Computed values

We ran Boltzmann equation in the hybrid HSE06, with Mg's mass set to 118.7 on ilmenite-type magnesium metastannate (R-3) (temperature: 300, grain: 20, mass of: Mg, mass: 118.7) and found that its average lattice thermal conductivity at 300 K from the Boltzmann transport equation (HSE06, mass of one element changed) is 10.41 W/(m K), its largest eigenvalue of the κ_l tensor at 300 K (Peierls–Boltzmann equation, HSE06, mass of one species rescaled) is 10.71 W/(m K), its lowest directional κ_L at 300 K from the HSE06 phonon Boltzmann transport equation with one element's mass modified is 9.82 W/(m K), its κ_ph along the most conductive direction divided by κ_ph along the least conductive at 300 K (Peierls–Boltzmann equation, HSE06, one element's mass artificially changed) is 1.09, its average isotopically pure lattice thermal conductivity at 300 K (BTE, HSE06, atomic mass of one element changed) is 10.80 W/(m K) and its HSE06-BTE average phonon linewidth normalized by frequency at 300 K with mass substitution on one element is 1.53 %.
When FHfN (P2_1/c) (temperature: 300, mass of: Hf, mass: 91.2) is calculated with Boltzmann equation in the hybrid HSE06, with Hf's mass set to 91.2, the average lattice thermal conductivity at 300 K from the Boltzmann transport equation (HSE06, mass of one element changed) is 4.75 W/(m K), the largest eigenvalue of the κ_l tensor at 300 K (Peierls–Boltzmann equation, HSE06, mass of one species rescaled) is 6.30 W/(m K), the lowest directional κ_L at 300 K from the HSE06 phonon Boltzmann transport equation with one element's mass modified is 2.83 W/(m K), the κ_ph along the most conductive direction divided by κ_ph along the least conductive at 300 K (Peierls–Boltzmann equation, HSE06, one element's mass artificially changed) is 2.23, the average isotopically pure lattice thermal conductivity at 300 K (BTE, HSE06, atomic mass of one element changed) is 4.76 W/(m K) and the HSE06-BTE average phonon linewidth normalized by frequency at 300 K with mass substitution on one element is 3.62 %.
When Bi2SiO5 (Cmc21) (temperature: 300, mass of: Si, mass: 72.6) is calculated with Boltzmann equation in the hybrid HSE06, with Si's mass set to 72.6, the average lattice thermal conductivity at 300 K from the Boltzmann transport equation (HSE06, mass of one element changed) is 1.74 W/(m K), the largest eigenvalue of the κ_l tensor at 300 K (Peierls–Boltzmann equation, HSE06, mass of one species rescaled) is 2.64 W/(m K), the lowest directional κ_L at 300 K from the HSE06 phonon Boltzmann transport equation with one element's mass modified is 1.09 W/(m K), the κ_ph along the most conductive direction divided by κ_ph along the least conductive at 300 K (Peierls–Boltzmann equation, HSE06, one element's mass artificially changed) is 2.42, the average isotopically pure lattice thermal conductivity at 300 K (BTE, HSE06, atomic mass of one element changed) is 1.74 W/(m K) and the HSE06-BTE average phonon linewidth normalized by frequency at 300 K with mass substitution on one element is 4.47 %.